Relaxed structures from a DFT study of these cases:
- an O vacancy with added S near the interface of amorphous HfO2 on amorphous SiO2
- an O vacancy near the interface of amorphous HfO2 on amorphous SiO2

They can include metastable forms and reference structures, such as a clean host or a free molecule. Learned potentials proposed many of the starting structures, and made any amorphous part.

A periodic cell (Hf40O149SSi35, charge +4), relaxed in r2SCAN:
225
Lattice="11 0 0 0 11 0 0 0 24.3671" pbc="T T T"
Si 7.822 2.385 0.048
Hf 7.961 7.381 0.002
Hf 3.252 10.831 0.089
O 1.163 3.226 0.526
O 0.826 8.659 0.714
O 6.857 1.304 0.861
O 9.172 2.814 0.905
Hf 10.466 4.564 0.908
Hf 4.286 7.557 0.854
O 1.589 0.265 1.146
O 6.191 8.013 1.187
O 8.653 5.809 1.296
O 8.975 8.73 1.32
Hf 10.689 10.533 1.295
Hf 7.143 10.082 1.393
O 3.835 0.925 1.821
O 8.851 0.198 1.877
O 3.249 9.205 1.899
Hf 2.042 2.052 2.082
O 0.594 5.873 2.055
Hf 5.562 1.972 2.526
O 4.099 3.402 2.544
O 3.364 6.659 2.479
O 0.034 1.404 2.561
Hf 1.567 7.954 2.774
O 5.692 10.75 2.82
O 7.285 3.049 2.875
Hf 9.15 1.931 2.956
Hf 7.842 5.01 2.998
O 0.087 9.376 2.97
O 9.748 4.115 3.054
Hf 9.284 8.358 3.295
O 7.493 9.202 3.268
Hf 3.628 10.447 3.449
O 1.417 3.378 3.626
O 5.958 5.528 3.608
Hf 3.973 5.098 3.69
O 2.412 0.969 3.902
Hf 0.364 5.122 3.943
O 8.367 6.674 4.142
O 0.019 7.22 4.152
O 8.134 0.645 4.29
O 2.678 8.715 4.38
O 5.411 1.556 4.502
Hf 6.568 10.198 4.713
O 2.144 5.668 4.785
O 10.069 2.302 5.003
Hf 1.184 1.991 5.165
O 9.347 9.102 5.248
O 4.564 10.19 5.216
O 3.771 3.72 5.347
O 6.083 8.21 5.333
O 7.657 4.449 5.359
O 4.483 6.232 5.549
O 0.31 0.167 5.647
Hf 6.617 6.276 5.581
O 10.34 5.271 5.687
Hf 9.246 0.304 5.914
Hf 10.043 7.34 6.01
Hf 4.1 8.325 6.027
Hf 4.51 2.02 6.168
Hf 9.166 3.658 6.289
O 2.59 1.283 6.595
Hf 2.789 5.107 6.628
O 7.351 10.608 6.563
O 1.166 3.369 6.743
O 8.289 6.8 6.889
O 8.589 1.839 7.069
O 0.492 8.203 7.083
O 6.126 2.71 7.328
Hf 0.856 10.255 7.285
O 4.95 0.533 7.56
O 3.411 6.876 7.626
O 2.698 9.509 7.557
O 6.087 5.807 7.817
O 5.133 8.789 7.769
O 9.803 10.373 7.772
O 1.251 5.735 7.913
Hf 6.911 0.838 8.037
O 3.635 3.662 7.965
O 9.46 4.391 8.165
Hf 2.041 2.289 8.384
O 0.72 0.758 8.675
Hf 1.786 7.655 8.681
Hf 5.538 3.925 8.807
Hf 8.023 6.09 8.763
Hf 4.149 10.341 8.982
Hf 5.062 7.388 9.139
Hf 0.04 4.913 9.279
O 9.91 6.702 9.319
O 8.293 1.106 9.549
O 3.296 1.194 9.48
O 6.2 10.415 9.523
O 7.38 4.364 9.704
O 7.065 7.585 9.654
O 3.35 8.394 9.735
O 0.514 9.137 9.653
Hf 10.061 10.943 9.692
O 1.257 3.388 9.927
O 4.553 5.481 9.996
O 5.543 2.527 10.184
O 1.214 6.447 10.431
Hf 8.414 2.821 10.661
O 9.167 9.399 10.737
Hf 10.463 7.788 10.914
O 10.213 1.477 11.027
O 9.991 4.093 10.974
Hf 7.123 9.353 10.997
O 5.239 8.345 11.209
O 4.029 10.642 11.218
Hf 4.117 1.736 11.394
S 4.441 5.307 11.614
O 3.365 4.133 11.778
O 8.921 6.806 11.778
Hf 0.388 2.806 11.869
Si 4.232 9.293 12.107
O 7.232 10.92 12.141
O 2.249 1.864 12.245
O 7.732 2.493 12.405
Hf 2.041 5.887 12.352
O 0.474 7.247 12.691
O 2.855 8.684 12.75
O 5.326 1.586 12.893
Si 6.906 1.231 13.044
O 7.169 8.197 12.966
O 0.822 4.459 13.239
Si 8.319 7.052 13.239
O 5.129 9.687 13.415
O 0.263 1.924 13.67
Si 1.766 1.376 13.79
O 1.908 10.798 13.777
O 3.046 6.323 13.9
O 7.686 5.802 14.015
O 9.42 7.812 14.169
Si 6.152 8.708 14.196
Si 2.258 9.304 14.192
Si 10.981 7.471 14.271
O 7.365 0.992 14.566
O 9.532 4.161 14.694
O 5.409 7.376 14.674
O 0.882 8.685 14.747
Si 0.1 4.543 14.787
O 2.748 2.02 14.862
O 4.884 4.768 14.902
Si 4.263 6.263 14.958
O 0.276 6.131 15.084
O 7.129 9.454 15.214
Si 8.219 4.926 15.295
O 3.309 9.161 15.381
Si 7.713 10.91 15.707
O 7.101 3.916 15.867
O 0.751 3.775 16.012
O 4.969 2.357 16.146
Si 5.5 3.882 16.141
O 9.287 10.943 16.087
Si 3.458 1.824 16.321
O 3.605 6.495 16.392
O 8.659 5.963 16.461
O 3.308 0.31 16.808
O 0.423 1.271 16.857
Si 3.52 9.726 16.891
O 6.967 0.208 17.098
Si 1.015 2.747 17.251
O 5.038 9.482 17.3
Si 10.042 0.579 17.386
O 2.619 2.701 17.386
O 4.95 4.54 17.53
Si 4.382 6.05 17.741
O 5.715 6.937 17.84
Si 9.038 5.839 18.035
O 2.603 8.944 17.95
O 9.203 1.752 18.144
Si 6.246 10.171 18.092
O 9.007 4.284 18.391
O 10.428 6.602 18.359
O 10.277 10.46 18.529
O 7.169 8.937 18.599
O 0.343 3.192 18.651
O 3.333 6.455 18.894
Si 9.76 3.016 18.998
O 7.988 6.502 19.04
Si 6.709 7.436 18.996
Si 2.712 7.941 19.223
O 5.825 0.024 19.389
Si 10.738 7.289 19.798
O 1.25 7.802 19.813
Si 9.783 10.162 20.049
O 9.808 8.557 20.201
O 5.985 7.263 20.424
O 3.694 8.569 20.368
O 8.31 10.739 20.392
Si 6.853 0.419 20.567
O 7.006 2.018 20.641
O 9.488 2.858 20.591
O 10.541 6.168 20.965
O 10.812 10.88 21.093
Si 4.665 7.628 21.268
Si 8.139 2.803 21.484
O 3.787 6.36 21.752
O 7.619 4.283 21.87
O 6.154 10.912 21.938
Si 10.607 6.546 22.527
O 5.27 8.455 22.54
Si 0.309 0.301 22.554
O 0.861 1.843 22.569
O 5.053 4.247 22.589
O 2.452 4.138 22.738
O 0.955 7.478 22.702
Si 3.738 5.155 22.844
O 8.311 2.002 22.915
Si 6.549 4.642 23.036
O 9.352 7.396 23.031
Si 6.049 9.772 23.032
O 1.59 10.235 22.965
Si 1.896 2.776 23.419
O 10.669 5.233 23.494
O 6.683 6.169 23.478
Si 1.517 8.655 23.604
O 7.459 9.402 23.743
O 10.305 10.986 23.759
O 3.082 1.755 23.863
O 3.118 8.639 23.873
O 3.836 5.887 24.289
O 6.891 3.718 24.353
O 5.237 10.326 24.356

A periodic cell (Hf40O149SSi35, charge +3, net moment 1 μB), relaxed in r2SCAN:
225
Lattice="11 0 0 0 11 0 0 0 24.3671" pbc="T T T"
Si 8.059 2.305 0.124
O 7.052 3.593 0.09
Hf 8.025 7.323 0.052
Hf 3.224 10.725 0.249
O 0.728 8.585 0.408
O 1.151 3.249 0.531
O 7.12 1.159 0.903
Hf 4.332 7.575 0.868
O 9.368 2.751 1.019
Hf 10.622 4.67 1.047
O 6.248 8.028 1.211
Hf 10.795 10.203 1.153
O 1.516 0.247 1.314
O 8.73 5.758 1.334
O 9.046 8.655 1.371
Hf 7.312 10.013 1.469
O 3.945 0.82 1.875
O 9.182 0.113 2.012
Hf 2.272 2.165 2.03
O 3.306 9.204 1.955
O 0.612 5.973 2.235
O 4.364 3.282 2.336
Hf 5.754 1.855 2.526
O 3.479 6.68 2.479
O 7.466 2.916 2.932
O 0.267 9.105 2.926
O 5.807 10.668 2.854
Hf 9.335 1.881 3.05
Hf 7.9 4.912 3.025
O 0.392 1.822 3.067
O 2.029 3.898 3.119
O 9.864 4.131 3.166
Hf 1.732 7.678 3.221
O 7.619 9.145 3.32
Hf 9.415 8.27 3.398
Hf 3.882 4.905 3.475
O 5.97 5.421 3.505
Hf 3.721 10.455 3.516
O 2.668 1.112 3.996
O 8.329 6.626 4.131
Hf 0.459 5.016 4.196
O 8.216 0.561 4.343
O 10.96 7.105 4.419
O 5.483 1.539 4.497
O 2.229 6.029 4.637
O 2.788 8.755 4.6
Hf 6.672 10.154 4.767
Hf 1.11 1.863 5.059
O 10.009 2.202 5.137
O 4.015 3.858 5.286
O 7.644 4.398 5.34
O 9.348 9.044 5.336
O 4.661 10.209 5.294
Hf 6.576 6.213 5.408
O 6.131 8.218 5.411
O 1.379 3.795 5.624
O 4.511 6.324 5.612
O 0.366 0.084 5.817
O 10.233 5.241 5.913
Hf 9.274 0.251 6.027
Hf 4.461 2.048 6.09
Hf 9.899 7.245 6.226
Hf 4.218 8.322 6.151
Hf 9.101 3.591 6.418
Hf 2.838 5.151 6.485
O 2.506 1.536 6.643
O 7.336 10.581 6.662
O 8.008 6.759 6.876
O 8.498 1.771 7.123
O 0.506 8.08 7.113
O 6.058 2.728 7.304
O 4.918 0.557 7.541
Hf 0.793 10.076 7.481
O 3.335 6.898 7.697
O 0.075 3.048 7.82
O 3.501 3.729 7.918
O 1.248 5.549 7.882
O 9.804 10.364 7.883
O 5.815 5.753 8.044
O 2.647 9.475 8.043
Hf 6.912 0.897 8.091
O 5.006 8.738 8.07
O 8.892 4.345 8.276
Hf 1.855 2.277 8.471
Hf 5.385 3.849 8.801
Hf 7.788 6.085 8.783
Hf 1.626 7.351 8.76
O 0.859 0.558 8.886
O 9.752 6.697 8.944
Hf 4.178 10.49 8.99
Hf 10.816 4.62 9.059
Hf 4.838 7.215 9.331
O 3.394 1.384 9.503
O 8.397 1.188 9.627
O 6.199 10.532 9.565
O 0.439 8.944 9.655
O 6.85 7.556 9.792
O 7.048 4.547 9.943
Hf 10.079 10.98 9.861
O 5.844 2.341 10.116
O 1.318 3.464 10.098
O 4.508 5.187 10.274
O 0.716 6.194 10.377
O 2.967 7.272 10.365
Hf 8.052 2.936 10.613
Hf 10.211 7.659 10.69
O 9.028 9.366 10.661
O 9.828 3.888 10.821
Hf 7.026 9.363 10.963
O 4.968 8.55 11.089
O 10.597 1.209 11.275
S 3.551 4.406 11.256
O 3.822 10.72 11.269
Hf 4.183 1.755 11.383
O 8.753 6.659 11.67
Hf 0.338 2.923 11.865
Hf 2.022 6.476 12.072
Si 4.093 9.401 12.174
O 7.206 10.873 12.199
O 2.409 2.167 12.319
O 7.778 2.477 12.447
O 0.328 7.549 12.511
O 2.704 8.778 12.822
O 5.369 1.594 12.906
O 7.013 8.139 12.871
O 0.892 4.744 13.045
Si 6.946 1.222 13.063
Si 8.179 6.988 13.123
O 3.378 6.304 13.47
O 5.044 9.682 13.456
O 1.953 0.029 13.743
Si 1.878 1.628 13.817
O 0.402 2.23 13.771
O 7.585 5.762 13.959
O 9.264 7.803 14.027
Si 10.852 7.661 14.108
Si 6.134 8.72 14.187
Si 2.088 9.525 14.225
O 9.626 4.316 14.491
O 7.418 1.025 14.582
Si 0.204 4.743 14.589
O 0.639 8.953 14.62
O 4.984 4.716 14.815
Si 4.329 6.2 14.766
O 5.436 7.405 14.757
O 2.881 2.155 14.925
O 0.331 6.356 14.894
O 7.174 9.486 15.133
Si 8.272 4.911 15.18
O 3.084 9.313 15.448
Si 7.791 10.919 15.679
O 7.195 3.87 15.797
O 0.793 4.028 15.905
O 9.371 10.968 16.049
Si 5.595 3.906 16.107
O 3.522 6.388 16.152
O 5.015 2.405 16.3
Si 3.465 1.958 16.427
O 8.722 5.925 16.359
O 0.412 1.481 16.766
O 3.185 0.464 16.942
Si 3.46 9.881 16.929
O 7.085 0.248 17.078
Si 0.984 2.98 17.145
O 5.03 9.738 17.152
Si 10.104 0.676 17.332
O 2.584 2.916 17.385
O 5.08 4.699 17.439
Si 4.296 6.122 17.561
O 5.487 7.189 17.745
Si 8.954 5.833 17.961
O 2.683 9.025 18.035
Si 6.237 10.299 18.046
O 9.218 1.798 18.109
O 8.83 4.306 18.425
O 10.34 6.557 18.36
O 0.257 3.407 18.527
O 10.404 10.561 18.474
O 7.071 9.02 18.575
O 3.226 6.435 18.726
O 7.824 6.561 18.798
Si 6.575 7.517 18.881
Si 9.715 3.089 18.956
Si 2.692 7.908 19.213
O 5.861 0.164 19.349
O 1.202 7.766 19.718
Si 10.687 7.27 19.773
Si 9.856 10.204 19.97
O 9.804 8.595 20.097
O 5.967 7.263 20.349
O 8.383 10.801 20.272
O 3.635 8.433 20.438
Si 6.915 0.415 20.554
O 9.526 2.879 20.56
O 7.057 2.001 20.779
O 10.466 6.18 20.968
O 10.876 10.873 21.055
Si 4.698 7.546 21.29
Si 8.241 2.787 21.545
O 3.919 6.212 21.757
O 6.256 10.755 21.871
O 7.698 4.247 21.973
Si 0.386 0.291 22.517
O 0.958 1.825 22.544
Si 10.659 6.564 22.532
O 1.044 7.476 22.477
O 5.332 8.354 22.566
O 2.545 4.068 22.776
O 5.14 4.128 22.767
Si 3.832 5.075 22.916
O 1.693 10.252 22.897
O 8.524 1.993 22.962
O 9.405 7.414 23.06
Si 6.083 9.71 23.053
Si 6.643 4.538 23.173
Si 1.579 8.63 23.428
Si 1.905 2.76 23.483
O 10.803 5.329 23.587
O 6.741 6.069 23.606
O 10.379 10.965 23.715
O 7.492 9.364 23.798
O 3.139 8.613 23.879
O 3.016 1.765 24.151
O 3.879 5.877 24.323
O 5.205 10.327 24.288

A periodic cell (Hf40O149SSi35, charge +1, net moment 1 μB), relaxed in r2SCAN:
225
Lattice="11 0 0 0 11 0 0 0 24.3671" pbc="T T T"
O 7.019 3.619 0.107
Hf 7.991 7.349 0.09
Si 8.008 2.317 0.166
Hf 3.195 10.735 0.297
O 1.092 3.259 0.542
O 0.707 8.597 0.45
O 7.066 1.174 0.934
Hf 4.289 7.596 0.908
O 9.319 2.765 1.049
Hf 10.573 4.683 1.092
O 6.207 8.051 1.24
Hf 10.749 10.208 1.203
O 1.456 0.266 1.326
O 8.679 5.762 1.331
O 8.995 8.665 1.426
Hf 7.279 10.043 1.529
O 3.91 0.834 1.901
O 9.136 0.138 2.035
O 3.305 9.253 1.956
Hf 2.225 2.176 2.06
O 4.302 3.284 2.341
O 0.535 6.006 2.268
O 3.398 6.725 2.485
Hf 5.696 1.872 2.62
O 7.414 2.931 2.949
O 5.778 10.718 2.911
Hf 7.821 4.932 3.028
O 0.207 9.12 2.975
O 0.326 1.858 3.096
Hf 9.288 1.906 3.101
O 1.965 3.935 3.087
O 9.804 4.161 3.183
Hf 1.665 7.685 3.279
O 7.581 9.196 3.381
Hf 3.823 4.925 3.452
O 5.902 5.463 3.465
Hf 9.36 8.292 3.492
Hf 3.675 10.478 3.564
O 2.559 1.099 3.959
O 8.249 6.643 4.116
Hf 0.396 5.03 4.238
O 8.197 0.592 4.386
O 10.9 7.111 4.49
O 5.414 1.612 4.587
O 2.182 6.05 4.627
O 2.744 8.789 4.602
Hf 6.633 10.198 4.864
Hf 1.066 1.883 5.093
O 9.951 2.272 5.183
O 3.989 3.919 5.224
O 7.55 4.415 5.297
O 4.625 10.226 5.319
Hf 6.535 6.266 5.423
O 9.279 9.016 5.428
O 6.124 8.264 5.483
O 1.355 3.814 5.599
O 4.493 6.378 5.609
O 0.297 0.115 5.812
O 10.157 5.239 5.952
Hf 9.209 0.307 6.12
Hf 4.476 2.218 6.25
Hf 4.175 8.374 6.214
Hf 8.97 3.639 6.425
Hf 9.868 7.249 6.356
Hf 2.842 5.184 6.476
O 2.504 1.535 6.626
O 7.299 10.671 6.721
O 7.953 6.713 6.923
O 0.523 8.152 7.075
O 8.444 1.836 7.185
O 5.991 2.884 7.477
Hf 0.814 10.13 7.462
O 4.928 0.614 7.565
O 3.315 6.931 7.643
O 0.114 3.015 7.814
O 3.484 3.686 7.798
O 1.221 5.567 7.753
O 2.72 9.571 7.828
O 9.825 10.415 7.915
O 4.992 8.736 8.114
Hf 6.869 1.05 8.239
O 5.794 5.725 8.17
O 8.856 4.324 8.328
Hf 1.904 2.279 8.47
Hf 1.635 7.369 8.686
O 0.934 0.549 8.931
Hf 7.773 6.072 8.877
O 9.797 6.714 8.867
Hf 10.829 4.608 8.981
Hf 4.209 10.49 8.974
Hf 5.215 3.943 9.13
Hf 4.801 7.203 9.41
O 6.242 10.495 9.541
O 3.48 1.501 9.555
O 0.461 8.951 9.606
O 8.499 1.177 9.683
O 6.862 7.583 9.787
Hf 10.127 10.923 9.918
O 6.047 2.214 10.015
O 3.892 5.359 10.013
O 1.418 3.502 10.077
O 6.984 4.59 10.095
O 0.814 6.115 10.198
O 2.911 7.588 10.275
Hf 8.03 2.93 10.641
Hf 10.384 7.609 10.725
O 9.109 9.278 10.69
O 9.895 3.785 10.754
Hf 7.081 9.335 10.935
O 5.06 8.425 11.214
O 3.993 10.654 11.163
O 10.691 1.067 11.397
Hf 4.148 1.722 11.488
O 8.816 6.535 11.481
Hf 0.43 2.853 11.717
Hf 2.385 5.908 11.662
S 4.38 4.169 11.876
Si 4.181 9.402 12.195
O 7.352 10.842 12.178
O 0.702 7.279 12.337
O 2.326 1.771 12.393
O 7.794 2.451 12.475
O 1.073 4.552 12.812
O 7.214 8.107 12.836
O 5.424 1.442 12.927
O 2.748 9.175 12.88
Si 8.352 6.912 12.976
Si 7.015 1.148 13.063
O 3.355 6.52 13.3
O 5.22 9.663 13.433
O 9.586 7.649 13.719
Si 1.738 1.524 13.924
O 0.446 2.517 13.873
O 7.72 5.752 13.872
Si 0.169 7.299 13.9
Si 6.289 8.664 14.124
O 1.305 10.996 14.098
Si 2.018 9.563 14.286
O 9.612 4.103 14.374
Si 0.266 4.297 14.427
O 7.49 0.943 14.588
Si 4.285 6.296 14.598
O 4.876 4.773 14.694
O 0.391 5.946 14.688
O 5.522 7.37 14.664
O 0.873 8.516 14.662
O 2.854 1.945 14.974
Si 8.352 4.839 15.073
O 7.318 9.385 15.133
O 3.11 9.596 15.456
O 7.145 3.929 15.677
Si 7.884 10.838 15.677
O 0.718 3.9 15.961
Si 5.548 3.986 15.967
O 3.5 6.522 16.002
O 9.459 10.944 16.07
O 5.009 2.476 16.213
O 8.866 5.787 16.286
Si 3.496 1.97 16.467
O 0.501 1.398 16.89
Si 3.496 9.966 16.974
O 7.181 0.151 17.087
O 3.32 0.549 17.189
Si 1.011 2.937 17.212
O 5.065 9.739 17.155
O 5.029 4.787 17.294
Si 10.151 0.626 17.384
O 2.622 2.97 17.389
Si 4.218 6.191 17.422
O 5.375 7.257 17.749
Si 8.966 5.774 17.898
O 2.675 9.057 18.013
Si 6.275 10.263 18.058
O 9.267 1.761 18.153
O 10.287 6.562 18.39
O 8.872 4.274 18.457
O 10.399 10.495 18.522
O 0.301 3.356 18.612
O 3.11 6.428 18.578
O 7.724 6.477 18.591
O 7.046 8.972 18.653
Si 6.522 7.458 18.851
Si 9.748 3.059 19.003
Si 2.661 7.898 19.148
O 5.896 0.176 19.333
O 1.181 7.777 19.706
Si 10.669 7.26 19.797
Si 9.846 10.178 20.019
O 9.778 8.57 20.161
O 5.965 7.131 20.333
O 8.382 10.795 20.308
O 3.658 8.369 20.354
Si 6.916 0.425 20.563
O 9.525 2.867 20.608
O 7.059 2.012 20.782
O 10.463 6.175 20.999
O 10.866 10.86 21.092
Si 4.7 7.51 21.258
Si 8.227 2.792 21.578
O 3.882 6.217 21.777
O 6.247 10.784 21.88
O 7.682 4.256 21.992
O 1.003 7.502 22.503
O 5.327 8.381 22.492
Si 0.362 0.289 22.559
O 0.927 1.827 22.569
Si 10.627 6.576 22.566
O 2.522 4.073 22.804
O 5.122 4.148 22.772
Si 3.808 5.084 22.944
O 1.671 10.258 22.932
O 8.477 1.999 22.999
O 9.367 7.426 23.082
Si 6.055 9.724 23.05
Si 6.624 4.561 23.19
Si 1.865 2.77 23.515
Si 1.553 8.639 23.468
O 10.774 5.349 23.622
O 6.717 6.097 23.607
O 10.344 10.953 23.741
O 7.448 9.382 23.827
O 3.117 8.603 23.892
O 2.976 1.78 24.183
O 3.866 5.883 24.349
O 5.15 10.339 24.258

A periodic cell (Hf40O149SSi35, charge +1, net moment 1 μB), relaxed in r2SCAN:
225
Lattice="11 0 0 0 11 0 0 0 24.3671" pbc="T T T"
Si 8.129 2.249 0.168
O 7.031 3.486 0.183
Hf 8.065 7.285 0.178
Hf 3.223 10.648 0.218
O 1.229 3.22 0.543
O 0.913 8.494 0.596
Hf 4.477 7.509 0.684
O 7.198 1.057 0.849
O 9.45 2.729 0.998
Hf 10.625 4.612 1.057
O 8.803 5.671 1.253
O 6.343 8.044 1.26
Hf 10.807 10.098 1.34
O 1.558 0.15 1.415
O 9.117 8.601 1.461
Hf 7.435 9.998 1.541
O 3.96 0.778 1.823
O 3.416 9.12 1.855
O 9.248 0.129 2.108
Hf 2.269 2.099 2.058
O 4.243 3.254 2.228
O 0.634 5.999 2.24
O 3.62 6.576 2.267
Hf 5.762 1.873 2.355
O 7.507 2.861 2.808
O 5.901 10.685 2.817
Hf 1.998 7.71 2.916
Hf 7.826 4.89 2.97
O 0.394 1.742 3.095
O 9.889 4.144 3.129
O 0.312 8.91 3.072
Hf 9.362 1.919 3.193
O 1.918 3.746 3.256
O 5.878 5.31 3.437
O 7.794 9.278 3.427
Hf 3.891 4.851 3.459
Hf 3.811 10.463 3.476
Hf 9.464 8.224 3.727
O 8.105 6.702 3.879
O 2.794 1.165 4.093
Hf 0.432 5.092 4.128
O 5.578 1.698 4.282
O 2.237 6.14 4.426
O 2.956 8.78 4.371
O 8.311 0.651 4.482
Hf 6.773 10.235 4.829
O 10.585 6.77 4.873
Hf 1.101 2.128 5.036
O 7.765 4.489 4.992
O 4.762 10.455 5.239
O 9.97 2.358 5.266
O 3.857 3.838 5.252
O 6.123 8.316 5.304
Hf 6.603 6.303 5.4
O 4.545 6.345 5.624
O 9.475 9.035 5.576
O 0.375 0.271 5.676
O 1.153 4.074 5.711
Hf 4.391 1.898 5.829
Hf 9.349 0.516 6.22
Hf 4.227 8.436 6.169
Hf 2.767 5.356 6.437
O 2.406 1.798 6.642
Hf 8.217 3.76 6.744
Hf 9.991 7.322 6.733
O 7.444 10.701 6.714
O 9.691 5.111 6.928
O 7.947 7.158 6.919
O 6.07 2.698 6.968
O 2.987 9.846 7.016
O 6.633 5.099 7.241
Hf 1.162 10.403 7.259
O 0.612 8.45 7.387
O 4.761 0.756 7.521
O 8.575 1.901 7.527
O 3.265 7.034 7.611
O 1.04 5.856 7.659
O 3.456 4.049 7.881
O 5.067 8.819 7.97
O 10.252 10.738 8.018
Hf 6.727 0.913 8.17
O 0.384 3.034 8.415
Hf 2.237 2.487 8.606
Hf 5.364 3.809 8.621
Hf 10.581 4.783 8.824
Hf 7.609 6.294 8.751
O 1.962 0.461 8.901
O 8.466 4.293 8.947
O 9.617 6.878 8.94
Hf 1.639 7.407 8.949
Hf 3.918 10.489 8.891
O 5.626 5.636 9.4
O 6.665 2.544 9.53
Hf 4.692 7.515 9.506
O 2.986 8.831 9.515
O 4.074 2.278 9.646
O 5.862 10.684 9.56
O 8.258 0.393 9.726
O 6.793 7.878 9.66
O 0.361 8.814 10.042
Hf 10.137 10.528 9.969
O 0.6 5.998 10.223
Hf 8.565 2.47 10.293
O 3.069 6.457 10.292
O 1.995 3.426 10.739
O 10.098 3.804 10.735
Hf 7.014 9.609 10.809
O 10.442 1.22 10.947
O 8.998 9.125 10.863
Hf 10.202 7.41 10.963
O 3.809 0.001 11.222
O 4.915 8.69 11.238
O 8.421 6.373 11.37
Hf 3.857 2.063 11.625
Hf 0.427 2.785 11.81
S 4.65 4.506 11.887
Hf 2.209 5.584 11.856
O 7.905 2.394 12.112
Si 4.022 9.701 12.187
O 7.132 10.893 12.259
O 0.725 7.054 12.392
O 2.108 1.624 12.606
O 5.399 1.798 12.806
O 7.038 8.184 12.767
Si 6.956 1.344 12.93
Si 8.08 6.911 12.853
O 2.613 9.284 12.888
O 0.844 4.412 13.049
O 9.535 7.606 13.268
O 3.061 6.426 13.476
O 5.024 9.871 13.473
O 0.129 2.353 13.945
Si 0.038 7.196 13.87
O 7.604 5.87 13.962
Si 6.112 8.805 14.027
Si 1.448 1.416 14.104
Si 1.868 9.498 14.328
O 1.043 10.885 14.278
O 7.452 1.166 14.472
O 9.345 4.017 14.544
Si 10.98 4.228 14.537
O 5.319 7.503 14.553
O 0.73 8.409 14.634
Si 4.134 6.378 14.66
O 4.747 4.855 14.756
O 10.992 5.904 14.765
O 7.166 9.543 15.013
O 2.597 1.903 15.089
Si 8.16 4.918 15.169
O 2.914 9.526 15.547
Si 7.7 0.006 15.562
O 6.966 3.997 15.758
O 0.579 3.865 16.009
Si 5.373 4.017 16.014
O 3.478 6.634 16.129
O 9.243 10.989 16.099
O 4.826 2.502 16.174
O 8.658 5.895 16.368
Si 3.35 1.96 16.522
O 6.869 0.329 16.906
O 0.348 1.381 16.91
Si 3.389 9.939 17.03
O 3.278 0.529 17.232
O 4.951 9.64 17.202
Si 0.877 2.904 17.263
Si 9.987 0.623 17.402
O 4.851 4.745 17.374
O 2.479 2.931 17.476
Si 4.259 6.248 17.496
O 5.582 7.146 17.662
Si 6.2 10.317 17.949
Si 8.926 5.811 17.956
O 9.1 1.753 18.175
O 2.608 9.128 18.176
O 8.75 4.287 18.431
O 10.335 6.488 18.376
O 7.136 9.07 18.406
O 10.307 10.509 18.54
O 0.159 3.33 18.648
O 3.267 6.564 18.724
O 7.855 6.601 18.833
Si 6.619 7.585 18.801
Si 9.597 3.059 19.001
O 5.882 0.153 19.295
Si 2.656 7.962 19.298
Si 10.656 7.207 19.794
O 1.167 7.719 19.77
Si 9.799 10.133 20.041
O 9.756 8.521 20.131
O 5.959 7.474 20.268
O 8.339 10.75 20.337
Si 6.862 0.35 20.566
O 9.393 2.882 20.598
O 3.559 8.413 20.587
O 6.965 1.927 20.892
O 10.45 6.114 20.985
O 10.796 10.776 21.164
Si 4.72 7.51 21.289
Si 8.148 2.76 21.616
O 4.06 6.065 21.615
O 6.174 10.579 21.803
O 7.618 4.219 22.089
O 0.951 7.461 22.548
Si 0.312 0.195 22.631
O 0.849 1.744 22.626
Si 10.61 6.488 22.555
O 5.393 8.188 22.647
O 2.531 3.954 22.675
Si 3.803 4.991 22.829
O 5.11 4.032 22.878
O 8.545 1.962 22.988
O 1.639 10.179 22.973
O 9.33 7.304 23.067
Si 6.117 9.618 23.069
Si 6.589 4.489 23.324
Si 1.892 2.682 23.47
Si 1.584 8.553 23.505
O 10.821 5.245 23.574
O 3.174 8.554 23.787
O 7.532 9.344 23.814
O 6.634 6.001 23.855
O 10.366 10.806 23.863
O 2.999 1.649 24.067
O 3.742 5.883 24.158
O 5.176 10.257 24.228
